DFT results

With r2SCAN meta-GGA, we obtain for Fe at the Mo Σ3 (112) symmetric tilt GB with [1-10] tilt axis (bcc) (substitutional at the most open Mo site, one solute per 0.73 nm²) (remark: this method missed its lab check) a segregation energy from a substitutional site in bulk Mo (negative if bound) of 0.05 eV.